Simulation summary

With a mean-field microkinetic model on rev-vdW-DF2 (worse than guessing on published processes), we obtain for TiSi₂ thermal ALD using TiCl₄ as the first precursor and SiH₃N(CH₃)₂ as the second, on the Si/Ti-terminated C54-TiSi₂(131) substrate (a < b < c) (doses: 10 Pa for 2 s then 100 Pa for 10 s, with 5 s purges) (remark: this model missed its lab check; some by-products' volatility is assumed; saturation is unsure, as dense layers rebuild the surface; no growth of TiSi2, with solid SiC favoured; that may be false, as this functional puts deposition too far uphill) a net Si loading per cycle at T = 100 °C of 0.00 atoms/nm² and a net Ti loading per cycle at T = 100 °C of 0.00 atoms/nm².